Calculated properties

otherwise adsorbate-free Al0.5Ga0.5As(110) surface, reaction H* + H* → H2(g) (recombinative desorption) at two bonded surface atoms (Ga-H and As-H), 1.36 nm² slab cell | r²SCAN+rVV10 (remark: one random arrangement of the alloy) | d(H–H) at the TS (bond formed) 1.17 angstrom | R(Ga-H) in the transition-state geometry, bond broken 1.67 angstrom | R(As-H) in the transition-state geometry, bond broken 1.82 angstrom | lower bound on ν_imag at the transition state 1087 cm⁻¹
otherwise H-covered (000-1) surface of 4H-SiC, reaction H(g) + CH3* → CH2* + H2(g) (abstraction by a radical) at a surface C atom, H on an adjacent C, 0.98 nm² surface cell | r²SCAN+rVV10 | d(H–H) at the TS (bond formed) 0.98 angstrom | R(C-H) in the transition-state geometry, bond broken 1.31 angstrom | lower bound on ν_imag at the transition state 1104 cm⁻¹
otherwise bare Si(001)-(2×1), reaction H* + H* → H2(g) (recombinative desorption) at the two atoms of one dimer (Ge-H and Ge-H), 2.36 nm² slab cell | r²SCAN+rVV10 (remark: other bonds change too; the surface rearranged as it relaxed) | d(H–H) at the TS (bond formed) 1.08 angstrom | transition-state interatomic distance of the Ge–H bond broken in the reaction, smaller of two values 1.70 angstrom | TS bond length of the longer of the two Ge–H bonds that are cleaved 1.98 angstrom | lower bound on ν_imag at the transition state 1162 cm⁻¹
otherwise clean Si(001)-2×1, reaction H* + H* → H2(g) (recombinative desorption) at neighbouring atoms of two dimers in one row (Si-H and Si-H), 2.36 nm² cell | r²SCAN+rVV10 (remark: a bare dimer is flat rather than buckled in some state; the reference surface relaxed to a lower form) | d(H–H) at the TS (bond formed) 0.82 angstrom | transition-state interatomic distance of the Si–H bond broken in the reaction, smaller of two values 2.20 angstrom | TS bond length of the longer of the two Si–H bonds that are cleaved 2.21 angstrom | lower bound on ν_imag at the transition state 294 cm⁻¹
H-covered GaN(000-1), reaction SiH4(g) + H* → SiH3* + H2(g) (exchange with a surface group; the molecule's H atom bonds to the surface group's H atom, and the rest of the molecule stays on the surface) at a surface N atom, H on three top atoms in four, 1.05 nm² cell | r²SCAN+rVV10 | d(H–H) at the TS (bond formed) 0.95 angstrom | R(Si-H) in the transition-state geometry, bond broken 1.97 angstrom | R(N-H) in the transition-state geometry, bond broken 1.39 angstrom | lower bound on ν_imag at the transition state 878 cm⁻¹
otherwise clean AlN(11-20), reaction NH3(g) + H* → NH2* + H2(g) (exchange with a surface group; the molecule's H atom bonds to the surface group's H atom, and the rest of the molecule stays on the surface) at a surface Al atom, 1.07 nm² cell | r²SCAN+rVV10 | d(H–H) at the TS (bond formed) 0.90 angstrom | R(N-H) in the transition-state geometry, bond broken 1.58 angstrom | R(Al-H) in the transition-state geometry, bond broken 1.89 angstrom | lower bound on ν_imag at the transition state 555 cm⁻¹
otherwise clean GaAs(001)-c(4×4)α, reaction H* + H* → H2(g) (recombinative desorption) at the two atoms of one dimer (Ga-H and As-H), site: central dimer of a block, cell area: 1.28 nm² | r²SCAN+rVV10 (remark: the surface rearranged as it relaxed) | d(H–H) at the TS (bond formed) 1.11 angstrom | R(Ga-H) in the transition-state geometry, bond broken 1.69 angstrom | R(As-H) in the transition-state geometry, bond broken 1.87 angstrom | lower bound on ν_imag at the transition state 1137 cm⁻¹
hydrogen-covered germanium (111) surface, reaction H* + H* → H2(g) (recombinative desorption) at two neighbouring top atoms (Ge-H and Ge-H), 1.25 nm² slab cell | r²SCAN+rVV10 | d(H–H) at the TS (bond formed) 0.90 angstrom | transition-state interatomic distance of the Ge–H bond broken in the reaction, smaller of two values 2.01 angstrom | TS bond length of the longer of the two Ge–H bonds that are cleaved 2.01 angstrom | lower bound on ν_imag at the transition state 86 cm⁻¹
H-covered GaN(0001), with one In atom in the nearest like top site that isn't bonded to the site, reaction H* + H* → H2(g) (recombinative desorption) at two neighbouring top atoms (Ga-H and Ga-H), H on three top atoms in four, 1.05 nm² cell | r²SCAN+rVV10 | d(H–H) at the TS (bond formed) 0.78 angstrom | transition-state interatomic distance of the Ga–H bond broken in the reaction, smaller of two values 2.41 angstrom | TS bond length of the longer of the two Ga–H bonds that are cleaved 2.43 angstrom | lower bound on ν_imag at the transition state 389 cm⁻¹
bare Mo(110), reaction H2 → H* + H* (dissociative adsorption), 1.12 nm² cell | r²SCAN+rVV10 | transition-state interatomic distance of the H–H bond broken in the reaction 1.04 angstrom | lower bound on ν_imag at the transition state 691 cm⁻¹